| Compound | Space group | Method | Result |
|---|---|---|---|
| AgPO2F2 | C2/c | r2SCAN shifted to the HSE06 gap | refractive index along the b axis at 589 nm 1.54; index of refraction along a at a wavelength of 589 nm 1.55; refractive index at 589 nm normal to the ab plane 1.57 |
| Ba3Sn2P4 | P2_1/c | r2SCAN+rVV10 shifted to the HSE06 gap | refractive index n at 10° from [100] (λ = 589 nm) 3.75; refractive index along the b axis at 589 nm 3.88; 589 nm index of refraction with vibration direction nearly normal to (001) 3.94 |
| Ti2O(PO4)2 | P-1 | r2SCAN shifted to the HSE06 gap | refractive index (589 nm, 29° from c) 1.74; refractive index n at 26° from [100] (λ = 589 nm) 1.75; refractive index at 589 nm for light polarized at 54° to b 1.84 |
| Na2Cr2SiSe6 | C2/m | r2SCAN shifted to the HSE06 gap | 589 nm index of refraction with vibration direction nearly normal to (001) 2.74; refractive index along the b axis at 589 nm 3.50; refractive index n at 3° from [100] (λ = 589 nm) 3.56 |
| HoVO4 | I41/a | r2SCAN shifted to the HSE06 gap | ordinary index no at 589 nm (E ⊥ c) 2.28; refractive index along the c axis at 589 nm 2.15 |
| ZnAl2S4 | Pm | r2SCAN shifted to the HSE06 gap | refractive index along the b axis at 589 nm 2.23; 589 nm index of refraction with vibration direction nearly normal to (001) 2.28; refractive index n at 5° from [100] (λ = 589 nm) 2.31 |
| TlAg2ScF6 | R-3 | r2SCAN shifted to the HSE06 gap | ordinary index no at 589 nm (E ⊥ c) 1.70; refractive index along the c axis at 589 nm 1.69 |
| ZnNiTiO(PO4)2 | Pnma | r2SCAN+U shifted to the HSE06 gap | index of refraction along a at a wavelength of 589 nm 1.86; refractive index along the b axis at 589 nm 1.82; refractive index along the c axis at 589 nm 1.84 |
| BeIn2S4 | I-42m | r2SCAN shifted to the HSE06 gap | ordinary index no at 589 nm (E ⊥ c) 2.45; refractive index along the c axis at 589 nm 2.48 |
| C24H12Cl4O8S8 | C2/m | r2SCAN+rVV10 shifted to the HSE06 gap | refractive index at 589 nm nearly normal to the bc plane 1.40; refractive index (589 nm, 9° from c) 2.07; refractive index along the b axis at 589 nm 3.29 |
| LiSc(BH4)4 | Ccc2 | r2SCAN shifted to the HSE06 gap | index of refraction along a at a wavelength of 589 nm 1.62; refractive index along the b axis at 589 nm 1.64; refractive index along the c axis at 589 nm 1.61 |
| Ba3CoRu2O9 | Cmcm | r2SCAN+U shifted to the HSE06 gap | index of refraction along a at a wavelength of 589 nm 2.71; refractive index along the b axis at 589 nm 2.60; refractive index along the c axis at 589 nm 2.95 |
| Ag4SiSe4 | Cm | r2SCAN shifted to the HSE06 gap | refractive index (589 nm, 24° from c) 3.35; refractive index along the b axis at 589 nm 3.54; refractive index n at 18° from [100] (λ = 589 nm) 4.11 |
| Rb2CuVSe4 | Fddd | r2SCAN+rVV10 shifted to the HSE06 gap | index of refraction along a at a wavelength of 589 nm 3.15; refractive index along the b axis at 589 nm 2.84; refractive index along the c axis at 589 nm 2.65 |
| WMo3Te2Se6 | P-6m2 | r2SCAN+rVV10 shifted to the HSE06 gap | ordinary index no at 589 nm (E ⊥ c) 4.92; refractive index along the c axis at 589 nm 3.64 |
| Cs2WBr2F4 | I4/mmm | r2SCAN+U+rVV10 shifted to the HSE06 gap | ordinary index no at 589 nm (E ⊥ c) 1.72; refractive index along the c axis at 589 nm 1.90 |
| Ba2MgAsP | Cmc2_1 | r2SCAN+rVV10 shifted to the HSE06 gap | index of refraction along a at a wavelength of 589 nm 3.35; refractive index along the b axis at 589 nm 3.36; refractive index along the c axis at 589 nm 3.47 |
| Cu2(HF)2(HF2)F2 | C2/c | r2SCAN shifted to the HSE06 gap | refractive index along the b axis at 589 nm 0.95; refractive index n at 8° from [100] (λ = 589 nm) 1.27; 589 nm index of refraction with vibration direction nearly normal to (001) 1.45 |
| CsRbCaH4 | I4mm | r2SCAN shifted to the HSE06 gap | ordinary index no at 589 nm (E ⊥ c) 1.73; refractive index along the c axis at 589 nm 1.72 |
| Ag3Cu3P2S8 | P1 | r2SCAN shifted to the HSE06 gap | 589 nm index of refraction with vibration direction nearly normal to (001) 2.78; refractive index at 589 nm for light polarized at 9° to b 2.81; refractive index n at 7° from [100] (λ = 589 nm) 2.85 |
| Sr2CdZnO2Se2 | P3m1 | r2SCAN shifted to the HSE06 gap | ordinary index no at 589 nm (E ⊥ c) 2.35; refractive index along the c axis at 589 nm 2.19 |
| RbBaMnS4 | P2_1/m | r2SCAN+rVV10 shifted to the HSE06 gap | refractive index along the b axis at 589 nm 2.34; refractive index n at 30° from [100] (λ = 589 nm) 2.51; refractive index (589 nm, 11° from c) 2.78 |
| NaGd2OsO6 | P2_1/c | r2SCAN shifted to the HSE06 gap | 589 nm index of refraction with vibration direction nearly normal to (001) 2.21; refractive index n at 8° from [100] (λ = 589 nm) 2.24; refractive index along the b axis at 589 nm 2.26 |
| BaSnTeO6 | P-31c | r2SCAN shifted to the HSE06 gap | ordinary index no at 589 nm (E ⊥ c) 1.82; refractive index along the c axis at 589 nm 1.79 |
| C20H20Cl4CuN14 | P-1 | r2SCAN+rVV10 shifted to the HSE06 gap | refractive index (589 nm, 24° from c) 1.69; refractive index n at 47° from [100] (λ = 589 nm) 1.83; refractive index at 589 nm for light polarized at 23° to b 1.85 |
| HgMoO4 | C2/c | r2SCAN shifted to the HSE06 gap | refractive index along the b axis at 589 nm 2.21; refractive index along the c axis at 589 nm 2.26; refractive index at 589 nm normal to the bc plane 2.54 |
| ThPoO | P4/nmm | r2SCAN+rVV10 shifted to the HSE06 gap | ordinary index no at 589 nm (E ⊥ c) 3.60; refractive index along the c axis at 589 nm 3.19 |
| CaNb2O(P4O13)(P2O7) | C2/m | r2SCAN shifted to the HSE06 gap | refractive index n at 7° from [100] (λ = 589 nm) 1.67; refractive index along the b axis at 589 nm 1.71; 589 nm index of refraction with vibration direction nearly normal to (001) 1.74 |
| BiGaSe3 | Ama2 | r2SCAN shifted to the HSE06 gap + SOC | index of refraction along a at a wavelength of 589 nm 4.31; refractive index along the b axis at 589 nm 4.09; refractive index along the c axis at 589 nm 3.93 |
| C8H8Cu3Na2O16 | P-1 | r2SCAN+rVV10 shifted to the HSE06 gap | refractive index at 589 nm for light polarized at 30° to b 1.60; refractive index n at 35° from [100] (λ = 589 nm) 1.64; refractive index (589 nm, 39° from c) 1.65 |
| CmTlPo2 | R-3m | r2SCAN+rVV10 shifted to the HSE06 gap | ordinary index no at 589 nm (E ⊥ c) 4.18; refractive index along the c axis at 589 nm 4.12 |
| LiSr2TaN3F | Pbca | r2SCAN shifted to the HSE06 gap | index of refraction along a at a wavelength of 589 nm 2.19; refractive index along the b axis at 589 nm 2.23; refractive index along the c axis at 589 nm 2.22 |